Computed values

Task: estimate the PBEsol with the coupling to phonons result for ThSiI (P3̄m1, trigonal).
Answer: Sommerfeld coefficient γ 2.63 mJ/(mol K²)

Q: What does PBEsol with the coupling to phonons give for Hf2AuSb3 (P-4m2)?
A: The Sommerfeld coefficient γ is 11.39 mJ/(mol K²).

Q: What does PBEsol with the coupling to phonons give for ThBi (Pm3̄m, cubic)?
A: The Sommerfeld coefficient γ is 10.80 mJ/(mol K²).

Q: What does PBEsol with the coupling to phonons give for PtGaGe (F4̄3m, cubic)?
A: The Sommerfeld coefficient γ is 3.58 mJ/(mol K²).

Task: estimate the PBEsol with the coupling to phonons result for TiBeSi (P6₃/mmc, hexagonal).
Answer: Sommerfeld coefficient γ 1.97 mJ/(mol K²)

Q: What does PBEsol with the coupling to phonons give for SbS₂ (R3̄m, rhombohedral)?
A: The Sommerfeld coefficient γ is 7.63 mJ/(mol K²).

Task: estimate the PBEsol with the coupling to phonons result for BaGa₂Ge₂ (I4/mmm, tetragonal).
Answer: Sommerfeld coefficient γ 9.35 mJ/(mol K²)

Task: estimate the PBEsol with the coupling to phonons result for CsCl-type LiHg (Pm3̄m, cubic).
Answer: Sommerfeld coefficient γ 2.17 mJ/(mol K²)

Q: What does PBEsol with the coupling to phonons give for La₂Cu (Pnma, orthorhombic)?
A: The Sommerfeld coefficient γ is 13.11 mJ/(mol K²).

Q: What does PBEsol with the coupling to phonons give for LuScS2 (P63/mmc)?
A: The Sommerfeld coefficient γ is 2.35 mJ/(mol K²).

Task: estimate the PBEsol with the coupling to phonons result for LiPd₂CuH (P4/mmm, tetragonal).
Answer: Sommerfeld coefficient γ 4.33 mJ/(mol K²)

Task: estimate the PBEsol with the coupling to phonons result for LaRhP (P6̄m2, hexagonal).
Answer: Sommerfeld coefficient γ 10.97 mJ/(mol K²)